Task: estimate the PET-OMat-S (machine-learned potential) result for orthorhombic NiV$_{2}$ in Fmmm (under biaxial strain of +2% in the (010) plane).
Answer: lowest zone-center optical phonon frequency (negative if imaginary) 133.4 cm⁻¹

Q: What does r2SCAN give for YMoN3 in Ama2 (+0.75% biaxial strain in the (010) plane)?
A: The distance from N to its farthest first-shell neighbor is 2.132 angstrom and the ε$_{zz}$ (z normal to the (010) plane) is -0.729 %.

Task: estimate the r2SCAN result for monoclinic PdKCsICl$_{3}$ in Pm.
Answer: highest Γ-point phonon frequency of the simulation cell 314.4 cm⁻¹ and energy of mixing ΔE$_{mix}$ (reference states: CsKPdCl$_{4}$ and CsKPdI$_{4}$, both in space group Pmmm) 1.908 meV/atom

Q: What does HSE06 give for orthorhombic MgCa$_{4}$Te$_{4}$S in Immm?
A: The average distance d$_{avg}$ from Te to the 6 nearest atoms is 3.127 angstrom.

Q: What does PET-OMAD-S (machine-learned potential) give for trigonal Zn$_{4}$Mg$_{2}$Se$_{3}$Te$_{3}$ in P3m1 (remark: without LO-TO splitting)?
A: The top zone-centre optical mode is 309 cm⁻¹.

Task: estimate the LDA result for trigonal Al$_{2}$SrC$_{2}$ in P$\bar{3}$m1.
Answer: E$_{form}$ -0.16 eV atom⁻¹

Q: What does PBEsol give for rhombohedral CdHgSTe in R3m?
A: The second-order elastic constant C$_{44}$ is 11.77 GPa, the Poisson's ratio (Voigt–Reuss–Hill average) is 0.366, the longitudinal wave velocity of the polycrystalline aggregate is 3.156 km s⁻¹, the transverse elastic wave velocity in the polycrystal is 1.450 km s⁻¹ and the θ$_{D}$ from the mean sound velocity is 157.3 K.

Task: estimate the r²SCAN+SOC result for Ga3SbN3As in P3m1.
Answer: average DOS within approximately ±0.2 eV of the Fermi level 0.113 states/eV per atom

Q: What does PET-OMAD-S (machine-learned potential) give for chalcopyrite MgGeAs$_{2}$ (remark: without LO-TO splitting)?
A: The top zone-centre optical mode is 286 cm⁻¹.

Q: What does optPBE-vdW give for orthorhombic In$_{3}$VNb$_{2}$Hf$_{6}$ in Cmmm?
A: The E$_{form}$ is -0.09 eV atom⁻¹.

Q: What does PBEsol give for orthorhombic PdSiGe in Pmn2$_{1}$?
A: The incompressibility is 129 GPa.

Task: estimate the LDA result for tetragonal PbSrN$_{2}$ in I$\bar{4}$2d.
Answer: E$_{form}$ -0.19 eV atom⁻¹